Calculated properties

| formula | symmetry | case | method | density of states within about 0.2 eV of the Fermi energy [states/eV per atom] | spin polarization P close to the Fermi level [%] | highest spin magnetic moment among all atomic sites [Bohr magnetons] |
|---|---|---|---|---|---|---|
| RhPt2Zn | I4/mmm | (100) surface, 3.8 Å film | r²SCAN | 0.987 | -24.23 | 0.475 |